compound & symmetry & theory & cell volume per atom [Å³/atom] \\
\hline
Nb1 Ni1 Ta1 & Cmmm & PBEsol & 15 \\
Ti4Pt4In2BiSb & I-4 & PET-OMAD-S (machine-learned potential) & 20 \\